Calculated properties

With DFT (r2SCAN), we obtain for Sc6CoAs2 (P-62m) a ρλ figure of merit along the worst transport axis of 57.6 ×10⁻¹⁶ Ω m² and a degree of transport spin polarisation of 44 %.

Calculations on CaAu₂Al₂ (P4/nmm) with DFT (r2SCAN) yield a ρλ figure of merit along the worst transport axis of 38.0 ×10⁻¹⁶ Ω m².

Calculations on CaPdPtGa₂ (I4̄m2) with DFT (r2SCAN) yield a ρλ figure of merit along the worst transport axis of 15.4 ×10⁻¹⁶ Ω m².

With DFT (r2SCAN), we obtain for ZrPdAl₂ (P4/mmm) a ρλ figure of merit along the worst transport axis of 16.3 ×10⁻¹⁶ Ω m².

Calculations on Y2NiPt4Al3 (P-4m2) with DFT (r2SCAN) yield a ρλ figure of merit along the worst transport axis of 25.2 ×10⁻¹⁶ Ω m².

With DFT (r2SCAN), we obtain for Y₂NbRu₅Si₂ (P4/mbm) a ρλ figure of merit along the worst transport axis of 41.4 ×10⁻¹⁶ Ω m².

With DFT (r2SCAN), we obtain for TiV₅C₆ (C2/m) a ρλ figure of merit along the worst transport axis of 11.2 ×10⁻¹⁶ Ω m².

Calculations on ScMgPt₂ (Cmmm) with DFT (r2SCAN) yield a ρλ figure of merit along the worst transport axis of 32.0 ×10⁻¹⁶ Ω m².

With DFT (r2SCAN), we obtain for Am₆ZrO₁₂ (R3̄) a ρλ figure of merit along the worst transport axis of 90.3 ×10⁻¹⁶ Ω m² and a degree of transport spin polarisation of 100 %.

Calculations on PrNiGe (Pnma) with DFT (r2SCAN) yield a ρλ figure of merit along the worst transport axis of 22.3 ×10⁻¹⁶ Ω m².

Calculations on Rh₂AsTe (P4mm) with r²SCAN+rVV10 yield a ρλ figure of merit along the worst transport axis of 125 ×10⁻¹⁶ Ω m².

Calculations on Y₄TiRh₅ (P4/mmm) with DFT (r2SCAN) yield a ρλ figure of merit along the worst transport axis of 17.4 ×10⁻¹⁶ Ω m².

Calculations on Zn₂In₂Ga (P4/mbm) with DFT (r2SCAN) yield a ρλ figure of merit along the worst transport axis of 8.97 ×10⁻¹⁶ Ω m².

With DFT (r2SCAN), we obtain for Mg₆CuZn (I4/mmm) a ρλ figure of merit along the worst transport axis of 10.0 ×10⁻¹⁶ Ω m².

With DFT (r2SCAN), we obtain for Y₆Ir₂Ga (Immm) a ρλ figure of merit along the worst transport axis of 47.3 ×10⁻¹⁶ Ω m².

Calculations on CaLaGe (P6̄2m) with DFT (r2SCAN) yield a ρλ figure of merit along the worst transport axis of 168 ×10⁻¹⁶ Ω m² and a degree of transport spin polarisation of 78 %.